| Crystal | Symmetry | Case | Method | Wavenumber below which modes carry 50% of the heat in a polycrystal with 100 nm grains [cm⁻¹] | Wavenumber below which modes carry 90% of the heat in a polycrystal with 100 nm grains [cm⁻¹] |
|---|---|---|---|---|---|
| BaGe(AsO₄)₂ | C2/m | absolute temperature 300 K | r²SCAN | 99 | 356 |
| CuGePS | R3m | absolute temperature 600 K | r²SCAN | 75 | 134 |